With r2SCAN, we obtain for the (11-20) facet of Y2Zn16In [R3m] an E_surf of 1.1 J/m².
With r2SCAN, we obtain for the (101) facet of Ba3NbO6 [P1] (remark: perhaps lowered by a distortion) an E_surf of 0.5 J/m².
With r2SCAN, we obtain for the (120) facet of lithium tetrathioantimonate [Pmn2_1] an E_surf of 0.3 J/m².
With r2SCAN, we obtain for the (411) surface of AcCu2Zn9 [I41/amd] an E_surf of 1.4 J/m².